Simulation summary

formula & symmetry & method & elastic constant C33 [GPa] & elastic constant C44 [GPa] & Poisson's ratio (Hill average) & Vickers hardness (empirical estimate) [GPa] & longitudinal speed of sound in a polycrystal [km/s] & transverse speed of sound in a polycrystal [km/s] \\
\hline
Al2PAs & P3m1 & DFT-PBE & 154.6 & 34.53 & 0.263 & 6.341 & 6.601 & 3.744 \\